DFT results

Crystal	Space group	Method	Volume [Å³/atom]
ordered Cd₀.₅Hg₀.₅S₀.₂₅Se₀.₇₅	Pm, no. 6	r²SCAN	28.3
ordered Sc₀.₄In₀.₂Ga₀.₄N	C2/m, no. 12	r²SCAN	10.9